{"compound": "triclinic Sc6GeAs2Te3", "space_group": "P-1", "system": "neutral V_Te defect (site 1 of 2), 36-atom cell, from the pure elements", "method": "DFT (LDA)", "remark": "doubtful: it includes the strain energy of another functional's geometry", "formation energy [eV]": 3.98}
{"compound": "delafossite LaCuO2", "space_group": "R-3m", "system": "Eu substituting for La, 12.5% Eu", "method": "HISS", "remark": "doubtful", "calculated max. energy gap near E_F [eV]": 3.622}